Simulation summary

amorphous Al3O3N; DD-PBE0 on r2SCAN+rVV10 cells (remark: a learned potential made the glass); calculated band gap including tail states 5.99 eV
borophosphosilicate glass with three B and two P to 14 Si; DD-PBE0 on r2SCAN+rVV10 cells (remark: the glass is a bond-switching model); calculated band gap including tail states 9.91 eV